Simulation summary

Q: What does DFT-r2SCAN give for Bi-site Sb in BiAgSrSe$_3$ (P2$_1$/m, no. 11) (site fraction 1/4)?
A: The unit-cell edge length a is 8.610 Å, the cell length b is 4.221 Å, the cell length c is 9.298 Å, the mean dopant–neighbour distance over the 6 closest atoms is 2.919 Å and the change in cell volume per atom is -0.672 %.

Task: estimate the SevenNet-0 (machine-learned potential) result for Ni$_3$Pd$_3$Ge$_2$Si (P$\bar{6}$2m, no. 189) (remark: doubtful: it relaxed to a cell whose proportions differ from the given one's by over 8%).
Answer: cell volume per atom 13.4 A^3/atom

Task: estimate the DFT-r2SCAN result for a (0001) surface slab of RuV$_2$ (around 13 Å thick, {111} surface in the parent cubic setting, substitutional Nb on the outermost V sites).
Answer: work function 3.39 eV

Q: What does DFT-PBEsol give for a neutral S vacancy defect (site 2 of 3) in AlNaP$_2$S$_6$ (Fdd2, no. 43) (40 atoms/cell)?
A: The calculated widest gap in the density of states around E$_F$ is 2.157 eV and the calculated HOMO-LUMO gap is 2.157 eV.

Q: What does DFT (LDA) give for Si-site Pb in Ir$_3$Si (I4/mcm, no. 140) (site fraction 1/8) (remark: doubtful: it includes the strain energy of another functional's geometry)?
A: The ΔE$_{sub}$ is 4.16 eV.

Task: estimate the DFT-r2SCAN result for Ca4MgTe4S (Immm) (remark: doubtful).
Answer: electron effective mass 0.41 m_e

Q: What does DFT-HSE06 give for the (010) surface of Pb3SnS4 (C2/m) (6.2 Å film)?
A: The work function is 3.67 eV.

Task: estimate the TM result for AlRu$_3$IrTa$_3$ (I4mm, no. 107) (remark: doubtful: the cell and its end members may not have kept one structure).
Answer: ΔE$_{mix}$ vs. P4/mmm Ta$_3$Ru$_4$Al and P4/mmm Ta$_3$Ir$_4$Al 33.73 meV/atom

Q: What does DFT-r2SCAN give for a neutral Sb-on-In antisite (site 6 of 6) in In6P2AsSb3 (Pm) (24-atom cell, from the pure elements)?
A: The formation energy is 1.68 eV.

Task: estimate the HISS+SOC result for Heusler InPd$_2$Ti(110) surface (slab thickness = 6.7 Å).
Answer: density of states within about 0.2 eV of the Fermi energy 0.421 states/eV per atom

Q: What does MS1 give for a neutral Bi vacancy defect in InBiTe$_3$ (P$\bar{1}$, no. 2) (relative to the pure elements, supercell of 30 atoms) (remark: doubtful: it includes the strain energy of another functional's geometry)?
A: The formation energy is 0.86 eV.

Q: What does SevenNet-0+D3(BJ) (machine-learned potential) give for LaFCl$_2$ (Cmcm, no. 63)?
A: The cell volume per atom is 23.7 A^3/atom.